1. the reaction CHNC* → CH* + CN* on Ru(0001): RPBE//rev-vdW-DF2 activation energy (E_a) relative to the adsorbed reactant state 0.51 eV
2. reaction Ta((CH3)3CN)(N(CH3)2)* → Ta((CH3)3CN)* + N(CH3)2* on Al-terminated Al3Ta(110): RPBE//rev-vdW-DF2 (remark: an earlier saddle may be higher) activation energy (E_a) relative to the adsorbed reactant state 1.13 eV
3. the reaction AlH2I* → AlH2* + I* on Al/Ni-terminated NiAl(110): r2SCAN+rVV10//rev-vdW-DF2 (remark: the same calculation in rev-vdW-DF2 missed its lab check) activation energy (E_a) relative to the adsorbed reactant state 0.08 eV, apparent activation barrier, referenced to the gas-phase reactant -2.40 eV
4. surface reaction CH₂C(ads) → CH₂(ads) + C(ads) on aluminum-terminated γ-TiAl(110): r2SCAN+rVV10//rev-vdW-DF2 (remark: the same calculation in rev-vdW-DF2 missed its lab check; the slab's lower magnetic state isn't used) activation energy (E_a) relative to the adsorbed reactant state 1.34 eV
5. reaction AlH(hfac)* → Al(hfac)* + H* on Al-terminated θ-CuAl2(001), hfac: hexafluoroacetylacetonate: r2SCAN+rVV10//rev-vdW-DF2 (remark: the same calculation in rev-vdW-DF2 missed its lab check; the saddle has no imaginary mode on a rigid slab) activation energy (E_a) relative to the adsorbed reactant state 1.17 eV
6. elementary step Si(CH₃)₃(OC(CH₃)(CHC(CH₃)(O)))* → Si(CH₃)₃* + acac* over Mo(110), acac: acetylacetonate: optB88-vdW//rev-vdW-DF2 (remark: the same calculation in rev-vdW-DF2 missed its lab check; it probably has a faster way to split) activation energy (E_a) relative to the adsorbed reactant state 0.71 eV, apparent activation barrier, referenced to the gas-phase reactant -2.69 eV
7. reaction Al(CH3)(Cp)* → Al(Cp)* + CH3* on Al/Co-terminated CoAl(110): optB88-vdW//rev-vdW-DF2 (remark: the same calculation in rev-vdW-DF2 missed its lab check) activation energy (E_a) relative to the adsorbed reactant state 1.11 eV
8. SiF₂* dissociation to SiF* and F* on NiSi(010) with mixed Ni/Si termination (indexed with b < a < c): rev-vdW-DF2 (remark: this method missed its lab check) activation energy (E_a) relative to the adsorbed reactant state 0.19 eV, apparent activation barrier, referenced to the gas-phase reactant -1.98 eV
9. CF₃C(O)CC(O)CF(O)O(ads) → CF₃C(O)CC(O)CFO(ads) + O(ads) on the Cu(111) surface: optB88-vdW//rev-vdW-DF2 (remark: the same calculation in rev-vdW-DF2 missed its lab check) activation energy (E_a) relative to the adsorbed reactant state 0.32 eV
10. breakdown of CHCC already adsorbed on Co/Si-terminated CoSi(100) into CH* and C2*: rev-vdW-DF2 (remark: this method missed its lab check) activation energy (E_a) relative to the adsorbed reactant state 1.62 eV
11. reaction Ti(N(CH3)2)(NH2)* → Ti(N(CH3)2)(NH)* + H* on N/Ti-terminated TiN(100): optB88-vdW//rev-vdW-DF2 (remark: the same calculation in rev-vdW-DF2 missed its lab check; the barrier may be too low, as DFT didn't follow the whole path) activation energy (E_a) relative to the adsorbed reactant state 0.83 eV
12. cleavage of hydrogen from surface-bound CH₃C, with CH₂C and H both staying adsorbed, on Mo₃Si(110) terminated by silicon: rev-vdW-DF2 (remark: this method missed its lab check) activation energy (E_a) relative to the adsorbed reactant state 0.55 eV